| Crystal | Space group | Functional | Remark | Formation energy [eV per atom] | lab value |
|---|---|---|---|---|---|
| W2O3 | P63/mmc | r2SCAN+D3(BJ) | - | -1.18 | - |
| ordered HgS0.5Se0.25Te0.25 | I-42m, no. 121 | DFT (LDA) | - | -0.21 | - |
| Al5As3N2 | Imm2, no. 44 | LAK | doubtful: it includes the strain energy of another functional's geometry | -0.67 | - |
| CaCu2S2 | P-3m1 | PBEsol+D3 | - | -1.04 | - |
| NiCr | Pmma | DFT-r2SCAN | - | 0.20 | - |
| AsClI2Zn3 | Pm, no. 6 | DFT-r2SCAN | - | -0.73 | - |
| Ag2B2Te3Se | C2 | DFT-HSE06 | - | 0.04 | - |
| AgCuSn | I4mm, no. 107 | RPA@r2SCAN | doubtful: it includes the strain energy of another functional's geometry | 0.08 | - |
| BiK2PbSb | Ima2, no. 46 | optB86b-vdW | doubtful: it includes the strain energy of another functional's geometry | -0.21 | - |
| P2V | C2/m, no. 12 | DFT (LDA) | - | -0.76 | - |
| Pt3W | P4/mmm, no. 123 | DFT (LDA) | - | -0.26 | - |
| BaCO3 | C2/m, no. 12 | SevenNet-0 (machine-learned potential) | - | -2.31 | BaCO3 (witherite, Pnma): formation enthalpy -1216.3 kJ/mol (298 K) |
| AuBe2 | Fd-3m, no. 227 | N12 | - | -0.06 | - |
| LuAg2In | I4/mmm | OFR2 | - | -0.34 | - |
| BaO3Sn | C2/m, no. 12 | rVV10 | - | -2.22 | - |
| Ca3MgO | Pm-3m, no. 221 | DFT-HSE06 | doubtful: it includes the strain energy of another functional's geometry | -1.14 | - |